Computed values

Formula  Case  Theory  Remark  Stable charge with the Fermi level at the VBM of amorphous ZrO2 [e]  Stable charge with the Fermi level at the CBM of amorphous ZrO2 [e]
H interstitial near the amorphous ZrO2/amorphous Al2O3 interface  1.4 Å into the amorphous Al2O3 from interface 2, bonded to 1 O at charge +1, bonded to 1 Zr at charge -1  HISS  one site in one model; shallow levels aren't counted; includes a wider rearrangement of the stack; its depth differs with its charge  1  -1